Computed values

## monoclinic hafnium(IV) oxide, sulfur-lutetium pair (S<sub>O</sub>–Lu<sub>Hf</sub>), charge 0, spin 1/2, on the O site with 3 Hf at a mean 2.08 Å, about C1 symmetry, nucleus: Lu with 6 O at 2.14 to 2.31 Å and 1 S at 2.89 Å, part of the defect, 2.89 Å from the atom with the most spin
r2SCAN on HSE06 geometries results
remark: this charge is never the stable one; the isotropic part lacks core polarization
¹⁷⁵Lu isotropic hyperfine coupling constant A<sub>iso</sub>: 25.8 MHz
anisotropic ¹⁷⁵Lu hyperfine constant b (A∥ = a + 2b): 9.22 MHz